Computed values

monoclinic Cu2PbSTeSe (P21, no. 4) / PET-MAD-S 1.6 (machine-learned potential) / energy of formation -0.2 eV per atom
C49 zirconium disilicide / r²SCAN (remark: without LO-TO splitting) / top optical phonon 454 cm⁻¹
orthorhombic lead(II,IV) oxide (Pbam, no. 55) / HSE06 / calculated smallest direct gap 2.588 eV
tetragonal Cu2ZnO4 (I41/amd, no. 141) / rVV10 (remark: doubtful: it includes the strain energy of another functional's geometry) / energy of formation -0.9 eV per atom
Cs2MgI4 (I4/mmm) / GGA-PBEsol / mean electron mass 0.43 electron masses
monoclinic Cs2KLa3TeSe5 (Cm, no. 8) / r²SCAN / hole mass (harmonic mean over directions) 0.711 m_e / highest zone-centre vibration of the computed cell 161.3 cm⁻¹ / energy of mixing from Cs2KLa3Te6 and Cs2KLa3Se6 in the C2/m structure 5.142 meV/atom
tetragonal Hf3AuCu2 (P4/mmm, no. 123) / GGA-PBEsol / density of states within about 0.2 eV of the Fermi level 1.136 states/eV per atom / shear modulus (Hill average) 25.32 GPa / Young's modulus (Hill average) 71.87 GPa / elastic constant C11 164.2 GPa / elastic constant C12 131.6 GPa / elastic constant C13 145.1 GPa
tetragonal HfPdGa2 (P4/mmm, no. 123) / HISS / calculated band gap 0.0 eV